Computed values

With r2SCAN on HSE06 geometries, we obtain for Ca on Ga's site in wurtzite GaN [P63mc] (charge +1, spin 1, about Cs symmetry, nucleus: Ga with 4 N at 1.93 to 1.95 Å, 3.4 Å from the atom with the most spin, mean of 2 alike) a CQ(⁶⁹Ga) of -3.35 MHz and a site spin magnetisation (Voronoi-cell integration) of -0.002 electrons.
With r2SCAN meta-GGA, we obtain for substitutional Bi on the Ru site in amorphous Ru50Zr50 (mean over sites) (remark: a learned potential made the glass) a Bi Bader charge of -0.82 e, a Bader region volume of the Bi atom of 25.5 Å³, a Bi magmom of 0 μB and a nearest-neighbor distance of Bi of 2.76 Å.
With r2SCAN meta-GGA, we obtain for the N_O–Si_Al center in α-Al2O3 [R-3c] (charge +1, C1 symmetry, atom: the defect's N, with 1 Si and 3 Al as neighbours) an Einstein frequency along the stiffest axis (all other atoms fixed) of 732 1/cm, an Einstein wavenumber along the intermediate principal axis (all other atoms fixed) of 595 1/cm and an Einstein-oscillator wavenumber ν̃_E for one atom vibrating along its axis of smallest force constant in an otherwise rigid lattice of 455 1/cm.
With HISS, we obtain for Se on O's site in monoclinic ZrO2 [P21/c] (on the O site with 3 Zr neighbours at a mean 2.09 Å, net spin 0 μB at charge 0 and 1 μB at charge -1) (remark: the host also self-traps holes; such values missed their lab check) a vertical emission energy for radiative hole capture at charge state -1 of 4.84 eV.
With rev-vdW-DF2, we obtain for the reaction CH3OH* → CH3* + OH* on Ru(0001) precovered with 11.8 O per nm² (1.02 nm² cell) (remark: the barrier may be too high, as the path starts above the reactants' lowest state) a dTS(C-O), breaking bond of 2.10 Å, a magnitude of the imaginary frequency at the transition state in the rigid-slab approximation of 502 1/cm, a transition-state net Bader charge of the adsorbate of -0.14 e and a ZPE correction to Ea,fwd of -0.17 eV.
With DD-r2SCAN, we obtain for the Hf_Y defect in cubic Y2O3 [Ia-3] (on the Y site with 6 O neighbours at a mean 2.28 Å, net spin 0 μB at charge +1 and 1 μB at charge 0, in a metastable form at charge +1) (remark: the host also self-traps holes; such values missed their lab check) a spectral width of the emission at T = 0 K (h⁺ capture, initial q = 0) of 0.57 eV.
With HSE06 hybrid DFT, we obtain for the Nb_Mg defect in Al2MgO4 spinel [Fd-3m] (remark: a further charge may be stable) a most positive stable charge state of 3 e.
Calculations on wurtzite AlN with Ca on 8.33% of the cation sites and Hf on 8.33% of the cation sites ((0001) film at -1% biaxial strain, one quasi-random Al40Ca4Hf4N48 cell, uniform polarization reversal through the layered hexagonal structure) with r2SCAN+rVV10 (remark: not checked against measurements) yield a polarisation switching barrier of 436.6 meV per formula unit, a reaction energy of polarization switching, E_final − E_initial, without dopant rearrangement of 17.5 meV per formula unit and a c-axis spontaneous polarization, half the polarization change on switching of 128.0 μC/cm².
With PBEsol on rescaled r2SCAN geometries, we obtain for decohesion between adjacent (11-20) planes in hexagonal MoP [P-6m2] (WC-type structure, cut between atomic planes 1.62 Å apart, with Mo and P outermost on both sides, reconstructed in a cell of 3.18 × 11.21 Å) (remark: not checked against measurements; may be of another magnetic state; may depend on the slab's thickness) a relaxed cleavage energy (sum over both faces, most stable structure found in r2SCAN) of 5.20 J m-2.
Calculations on the reaction ZrI2* + F* + SiI4(g) → ZrI3* + SiFI3(g) at a top Zr atom (originally bonded to 6 F) on amorphous ZrF4 (1.39 nm² cell) with r2SCAN+rVV10 (remark: not checked against measurements; one site of one small amorphous model) yield a reaction energy of the ligand's uptake of 0.19 eV.
With r2SCAN meta-GGA, we obtain for a Ga atom (bonded to 4 O; 3.69 Å from the defect) at interstitial H (charge +1; as a hydroxyl; nearest metals Zn at 2.5 Å, Zn at 2.6 Å, Ga at 3.3 Å, Zn at 3.4 Å and In at 3.4 Å) in low-density a-InGaZnO4 model with ρ = 5.24 g·cm⁻³ (remark: such values missed their lab check; a learned potential made the glass; includes a lasting rearrangement of the glass) a C_Q (e²qQ/h) of ⁷¹Ga of -30.0 MHz and a quadrupole asymmetry parameter η of 0.48.
With HSE06 hybrid DFT, we obtain for the Sc_La defect in A-La2O3 (charge +1, spin 1/2, about Cs symmetry, nucleus: La with 7 O at 2.33 to 2.71 Å, 5.25 Å from the atom with the most spin, mean of 2 alike) (remark: the isotropic part lacks core polarization) an A_iso(¹³⁹La) of 2.10 MHz and a ¹³⁹La dipolar hyperfine term A_dip (A∥ = A_iso + 2A_dip) of 0.93 MHz.